AgCrTe2 (R-3m), (10-10) surface, 4.5 Å film by PBEsol+DMFT => largest long-lived d-shell local moment in the paramagnetic state 4.612 μ_B, largest instantaneous d-shell magnetic moment 4.658 μ_B
Na2CoSnO4 (P2/m), bismuth substituting for tin, 1 in 4 by evGW0@r²SCAN (remark: doubtful) => calculated widest DOS gap near the Fermi level E_F 1.122 eV
Ag2PdSn (P-6m2) by r²SCAN+SOC => DOS near E_F (about ±0.4 eV) 0.455 states/eV per atom
Sc3P (Pnma) by SCAN+rVV10 (remark: doubtful: it includes the strain energy of another functional's geometry) => formation energy from the elements -0.91 eV/atom
ScSbS3 (P21/m) by r²SCAN+D3(BJ) => hole conductivity effective mass (directional harmonic mean) 0.596 m0
Y3CoAl3Sn2 (P-62m) by rMS-RPBEl => calculated energy gap 0.00 eV
(0001)-oriented MoZn3 surface (P63/mmc), 15.5 Å film by r2SCAN meta-GGA => workfunction 4.53 eV
VSn2TaTe2Se6 (Pm) by r²SCAN+D3(BJ) => mean bond length at the Se site for 3-fold coordination 2.642 Å, mean bond length at the Te site for 3-fold coordination 2.904 Å